Formula	Space group	Case	Method	Result
GST124 (GeSb2Te4)	R3m, rhombohedral	vanadium incorporated on the germanium sublattice, 1/4 substitution	r2SCAN meta-GGA	computed HOMO-LUMO energy gap ΔEHL 0.036 eV
CdHg5STe5	Cm, monoclinic	neutral hydrogen at an interstitial site, simulation box of 36 atoms	HSE06 hybrid DFT	computed HOMO-LUMO energy gap ΔEHL 0.000 eV
AgScSe4Zr	Imma, orthorhombic	tellurium incorporated on the selenium sublattice (next to 1 Ag, 2 Sc and 1 Zr), 1/32 substitution	DFT-LDA	computed HOMO-LUMO energy gap ΔEHL 0.105 eV
Zn2GeO4	I41/amd	Sn substituting for Ge, 1 in 4	DD-PBE0	computed HOMO-LUMO energy gap ΔEHL 3.398 eV
barium indate (Ba2In2O5)	P4/mmm, tetragonal	germanium incorporated on the indium sublattice, with 25% germanium	DSH	computed HOMO-LUMO energy gap ΔEHL 0.000 eV
SbScTe	I4/mmm, tetragonal	neutral nitrogen at an interstitial site, simulation box of 30 atoms	r2SCAN meta-GGA	computed HOMO-LUMO energy gap ΔEHL 0.000 eV
ordered In0.5Al0.5P0.5Sb0.5	Cm, monoclinic	neutral phosphorus vacancy defect (site 1 of 4), simulation box of 32 atoms	r2SCAN meta-GGA	computed HOMO-LUMO energy gap ΔEHL 0.000 eV
Pb5CdSe3Te3	P3m1	Sb substituting for Te (site 3 of 3), 1 in 12	HSE06 hybrid DFT	computed HOMO-LUMO energy gap ΔEHL 0.000 eV
ordered HgS0.5Te0.5	I-42d, tetragonal	-	AM05	computed HOMO-LUMO energy gap ΔEHL 0.023 eV
ordered Mo0.5W0.5STe	P-6m2, hexagonal	neutral sulfur on the tellurium site, simulation box of 24 atoms	rev-vdW-DF2	computed HOMO-LUMO energy gap ΔEHL 0.000 eV
AgAuGa2Se4	I-4	-	PBEsol+D3(BJ)	computed HOMO-LUMO energy gap ΔEHL 0.173 eV
GeLi2O5V	P4/nmm, tetragonal	lead incorporated on the germanium sublattice, 1/4 substitution	HSEsol	computed HOMO-LUMO energy gap ΔEHL 2.192 eV; total spin moment ms of the cell 2 Bohr magnetons; highest spin magnetic moment among all atomic sites 0.774 Bohr magnetons
α-PbO2	Pbcn	-	optB88-vdW	computed HOMO-LUMO energy gap ΔEHL 0.000 eV
GdSiO	C2/m	neutral Gd interstitial, 24-atom cell	DFT (PBEsol)	computed HOMO-LUMO energy gap ΔEHL 0.000 eV
AsIn6Sb5	P1, triclinic	cadmium incorporated on the indium sublattice (site 3 of 6), 1/18 substitution	HSE06 hybrid DFT	computed HOMO-LUMO energy gap ΔEHL 0.000 eV
KO8S2V	R-3, rhombohedral	neutral sulfur self-interstitial, simulation box of 36 atoms	r²SCANh	computed HOMO-LUMO energy gap ΔEHL 1.280 eV; total spin moment ms of the cell 6 Bohr magnetons; highest spin magnetic moment among all atomic sites 1.664 Bohr magnetons
ordered Ta0.25Nb0.75P	Cm, monoclinic	neutral tantalum on the niobium site (site 2 of 3), simulation box of 24 atoms	r2SCAN meta-GGA	computed HOMO-LUMO energy gap ΔEHL 0.000 eV
gallium antimonide (GaSb)	R-3m, rhombohedral	neutral antimony vacancy defect, simulation box of 28 atoms	DFT (PBEsol)	computed HOMO-LUMO energy gap ΔEHL 0.000 eV
CrF5	C2/c	-	HISS	computed HOMO-LUMO energy gap ΔEHL 3.362 eV; highest spin magnetic moment among all atomic sites 0.880 Bohr magnetons
As3CsZn4	P4/mmm, tetragonal	-	r2SCAN meta-GGA	computed HOMO-LUMO energy gap ΔEHL 0.197 eV
ilmenite-type calcium tin oxide	-	zirconium incorporated on the calcium sublattice, 1/8 substitution	DSH	computed HOMO-LUMO energy gap ΔEHL 3.356 eV
Al3N7Sc4	Cm, monoclinic	neutral nitrogen vacancy defect (site 5 of 7), simulation box of 42 atoms	MN12-L	computed HOMO-LUMO energy gap ΔEHL 0.000 eV
L12 Pd3Sn	Pm-3m	-	mBJ	computed HOMO-LUMO energy gap ΔEHL 0.000 eV
zirconium trisulfide (ZrS3)	-	chlorine incorporated on the sulfur sublattice (3-fold site) in a sheet, with 8.33% chlorine	r2SCAN meta-GGA	computed HOMO-LUMO energy gap ΔEHL 0.000 eV